Simulation summary

Cd3Zn3S5Se in Cm, +1% biaxial strain in the (001) plane, other dimensions held; DFT-PBEsol; average electron effective mass: 0.12 m_0
TiGeO4 in Pmn2_1; RPBE; average electron effective mass: 0.58 m_0
In2GaAl2P5 in R3m, -1% biaxial strain in the (10-10) plane; DFT-PBEsol (remark: doubtful); average electron effective mass: 0.14 m_0
ZrGeSiO6 in P2, at 10 GPa; DFT-r2SCAN; average electron effective mass: 0.60 m_0
Li2MnF6 in P4_2/mnm; r²SCAN+rVV10 (remark: doubtful); average electron effective mass: 3.51 m_0
SrMgOS in R3m; DFT-PBEsol; average electron effective mass: 0.29 m_0
LiBiO3 in R-3c; DFT-PBE; average electron effective mass: 0.54 m_0
anhydrite II (CaSO4), -0.8% uniaxial strain along [100]; DFT-PBEsol; average electron effective mass: 0.52 m_0
Ag3LiS2 in Ibam; DFT (LDA); average electron effective mass: 0.29 m_0
matlockite (PbFCl) in P4/nmm; DFT-PBE; average electron effective mass: 0.46 m_0
wurtzite AlN in P6_3mc, -4.5% uniaxial strain along [11-20]; DFT-PBE; average electron effective mass: 0.30 m_0
InGa3Te4 in P3m1; DFT (LDA) (remark: doubtful: the gap is so narrow that the bands may be inverted); average electron effective mass: 0.06 m_0
Al3P2As in Imm2, on the lattice of Ga3P2As; DFT-PBEsol (remark: doubtful); average electron effective mass: 0.31 m_0
CaSrTi2O6 in Pmm2; DFT-PBE; average electron effective mass: 0.67 m_0
LaLuO3 in P3m1, on the lattice of LaScO3; rSCAN (remark: doubtful); average electron effective mass: 1.37 m_0
Cs2AgBiF6 in Fm-3m; DFT (LDA); average electron effective mass: 0.72 m_0
macedonite (PbTiO3), -1.5% uniaxial strain along [001]; DFT-PBE (remark: doubtful: it relaxed to a cell whose proportions differ from the given one's by over 8%); average electron effective mass: 0.94 m_0
Sr2AlSbO6 in Fm-3m, +2.25% uniaxial strain along [110]; PW91; average electron effective mass: 0.27 m_0
ZrPtS4 in P2/m, +1.5% uniaxial strain along [010]; PBE+D3(BJ); average electron effective mass: 0.45 m_0
Ag2O3 in Fdd2, +1.6% uniaxial strain along [001]; DFT-PBE; average electron effective mass: 1.04 m_0
InGaAlP3 in Cm, +1.5% biaxial strain in the (100) plane, other dimensions held; DFT-r2SCAN; average electron effective mass: 0.13 m_0
SrMg2N2 in P4mm, -0.5% uniaxial strain along [100]; TPSS; average electron effective mass: 0.24 m_0
MgGeZn2O4 in P3m1; DFT-PBE; average electron effective mass: 0.31 m_0
InGa2AlAs4 in Cm, +1.5% uniaxial strain along [001]; TASK; average electron effective mass: 0.10 m_0